DFT results

[HSE06 on r2SCAN geometries] amorphous InGaZnO4 (a-InGaZnO4), Zn atom (bonded to 4 O at 1.99 to 2.02 Å), pristine structure from quench run 7 (remark: such values missed their lab check; a learned potential made the glass): C_Q(⁶⁷Zn) = 15.1 MHz